gas-phase dissociation FeCpMe(CO)2 → FeCpMe(CO) + CO by B2GP-PLYP-D3(BJ)//ωB97X-D3(BJ) (remark: not checked against measurements) => bond strength (BDE, 0 K) 2.14 eV
α-quartz SiO2 [P3221], Zr on Si's site next to interstitial Cu, charge 0, spin 1/2, about C1 symmetry, nucleus: O with 2 Si at 1.63 to 1.64 Å and 1 Cu at 2.19 Å, 2.19 Å from the atom with the most spin by hybrid DFT (HSE06) (remark: this charge is never the stable one) => a_iso(¹⁷O) -24.9 MHz, ¹⁷O dipolar hyperfine coupling T (A∥ = a_iso + 2T) -1.96 MHz, CQ(¹⁷O) -5.14 MHz, ηQ 0.60, net unpaired spin inside the atomic Voronoi polyhedron 0.018 electrons, local s-channel spin population (PAW-sphere projection) 0.003 electrons
a-ZrO2/a-Al2O3 stack, O atom (bonded to 4 Zr at 2.06 to 2.38 Å; 3.3 Å from the defect's centre; 2.6 Å into the amorphous ZrO2 from the interface) at interstitial H (charge +1; 2.4 Å into the amorphous ZrO2 from the interface) in a stack by r²SCAN ΔSCF on HSE06 geometries (remark: atoms' shifts narrowly missed their lab check; one small model of the interface) => core-level shift (CLS) of O 1s from its mean binding energy inside the pristine (defect-free) amorphous ZrO2 0.89 eV
vacant Si site near the boundary between HfSiO4 and a Si(001) substrate, 8.6 Å into the Si from interface 1, upper (001) face of Si against HfSiO4, site bonded to 4 Si, EF at the Si VBM, vs. Si by DFT (r2SCAN) (remark: one site in one model; a nearby site is lower; a lower state of another sort isn't counted; not checked against measurements) => formation energy for a defect charge of +2 4.31 eV
the reaction SiF2* → SiF* + F* on Pt(111) by optB88-vdW//rev-vdW-DF2 (remark: not checked against measurements) => reaction energy E_rxn, non-interacting separate adsorbates 1.72 eV
amorphous InGaO_x (In/Ga = 1/1), In atom (bonded to 6 O at 2.04 to 2.59 Å), quenched structure 5, no defects by LAK on r²SCAN geometries (remark: such values missed their lab check, which had only other elements; a learned potential made the glass; the sign means little, as η is near 1) => quadrupole coupling constant C_Q of ¹¹⁵In -305 MHz
hydroxylated monoclinic HfO2(-111) with terminal and bridging OH densities of 2.3 and 2.3 nm⁻² respectively, band of the antisymmetric Hf-O stretch of O bonded to three Hf and Ru (one mode per cell) at the reacting site after the step O-H* + Ru(EtCp)(dmpd) → O-Ru(EtCp)* + Hdmpd (dmpd = 2,4-dimethylpentadienyl), cell area 1.3 nm² by rev-vdW-DF2 (remark: the product may have lower forms) => avg. bond length (stretching bonds) 2.134 Å
gaseous HfCl4(NCMe), name: (acetonitrile)tetrachlorohafnium by ωB97M-V//ωB97X-D3(BJ) => N 2p AO contribution to the excess-electron MO (rearranged anion) 35 %, C 2p AO contribution to the excess-electron MO (rearranged anion) 21 %, Hf 5d AO contribution to the excess-electron MO (rearranged anion) 18 %, Cl 3p AO contribution to the excess-electron MO (rearranged anion) 11 %, C 2s AO contribution to the excess-electron MO (rearranged anion) 4 %, excess-electron MO character beyond the occupied free-atom AO shells in the rearranged anion 7 %
N on O's site near the interface of amorphous Al2O3 on β-Ga2O3(-201), β-Ga2O3, d = 3.3 Å from interface 1 by DFT (r2SCAN) (remark: one site in one model; the same calculation in HSE06 missed its lab check) => ε(+2/0) − E_VBM(β-Ga2O3) 0.74 eV, ε(0/-1) − E_VBM(β-Ga2O3) 1.95 eV
CrF3(01-12) at its fivefold site, reaction Cr(hfac)3* → Cr vacancy + Cr(hfac)3(g) at a top Cr atom (originally bonded to 5 F), 1.27 nm² cell by RPBE//r²SCAN+rVV10 (remark: not checked against measurements; a state may be metastable; crowded by its periodic images; includes a rearrangement of the surface; its electronic state is in doubt) => desorption energy of the volatile etch product -2.41 eV
elementary step COOH* → CO* + OH* on HfN(100) with mixed Hf/N termination by r²SCAN+rVV10//rev-vdW-DF2 (remark: not checked against measurements) => reaction energy E_rxn, non-interacting separate adsorbates -0.70 eV
a 5-atom Re cluster on bare RuAl(110), lowest form found, unreacted with the surface by DFT (PBEsol) (remark: the same calculation in r2SCAN+rVV10 missed its lab check) => cluster binding energy per atom vs. separated adatoms on the surface (positive = bound) 0.73 eV, E_detach (one atom to an isolated adatom) 0.75 eV, energy per atom relative to the bulk metal 1.55 eV, per-atom atomisation energy of the adsorbed cluster into gas-phase atoms, leaving the clean slab 7.24 eV, fragmentation energy into adsorbed clusters of 3 and 2 atoms 1.76 eV
α-gallium mononitride, beryllium-for-gallium substitution complexed with a calcium-for-gallium substitution, ground-state configuration in each charge state by hybrid DFT (HSE06) (remark: not checked against measurements) => relaxation volume for q = -1, EF at the VBM 3.5 Å³, V_rel (q = -1, EF = CBM) -2.6 Å³, dE_f/dε_∥ ((001) biaxial strain, tension positive, charge state -1, EF = E_VBM) -66 meV/%, dE_f/dε for uniaxial stress ∥ [100] (ε > 0 in tension, q = -1, EF = E_VBM, min. over orientations) -32 meV/%, max ∂E_form/∂ε for [100] uniaxial stress, tension positive, maximum taken over orientations, charge state q = -1, εF = VBM -16 meV/%
amorphous InGaO_x (In/Ga = 1/5), O atom (bonded to 1 In and 2 Ga; 3.97 Å from the defect) at interstitial H (charge -1; as a hydroxyl; nearest metals Ga at 2.6 Å, Ga at 2.7 Å, Ga at 2.8 Å, Ga at 2.9 Å and Ga at 3.0 Å) by HSE06 on r²SCAN geometries (remark: such values missed their lab check; a learned potential made the glass; metals trap two of the electrons, and in HSE06 such forms are almost never as stable as charge +1; includes a lasting rearrangement of the glass) => ¹⁷O quadrupolar coupling constant C_Q 6.54 MHz
bare TiN(100), Ti atom (in Cl2Ti; bonded to 2 Cl, and to N of the surface) of the adsorbed product of the step TiCl3* → TiCl2* + Cl* (earlier: TiCl4 dissociates at its bond to Cl), coverage 0.86 per nm² by r²SCAN on r²SCAN+rVV10 geometries (remark: the product may have lower forms) => atoms-in-molecules (AIM) charge on Ti in the ground state 1.28 e, atoms-in-molecules (AIM) charge on Ti with the core vacancy present and its charge counted 1.02 e, adsorbate Bader electron gain in the core-hole state (overstates charge transfer) 1.21
gallium(III) antimonide [F-43m, no. 216], compression ∥ [100], all other σij = 0 by HSE06 on r²SCAN geometries (remark: on a coarse k-mesh that may miss the band edges) => bandgap at the r2SCAN peak stress 0.00 eV